Simulation summary

Task: estimate the r²SCAN result for alpha-cristobalite silicon dioxide (remark: doubtful: it includes the strain energy of another functional's geometry).
Answer: E − E(C2221) -2.89 meV atom⁻¹